r2SCAN predicts that orthorhombic In2AlBN4 (Amm2, no. 38) has a lowest optical phonon frequency at Γ (imaginary shown as negative) of -410.1 cm^-1.